First-principles data

Within PW91, AlScIn2N4 (P2/m, monoclinic) (remark: doubtful: it includes the strain energy of another functional's geometry) is found to have a formation energy of -0.52 eV/atom.